Simulation summary

DFT-r2SCAN run on Be₂Ge₂As₃P in C2 finished: volume per atom = 19.2 A^3/atom